DFT results

Compound  Space group  Case  Method  Calculated band gap [eV]  lab value
Al₂GaAs₂P  Cm, No. 8  uniaxially strained by +3.6% along [100]  PBE  1.26  -
GePbC  P3m1, No. 156  -  PBEsol  0.00  -
Se  P3121  -  PBE+D3(BJ)  0.45  band gap = 1.86 eV
MoWN  P2/m, No. 10  +1.5% [010]/[100] shear strain  r2SCAN  0.00  -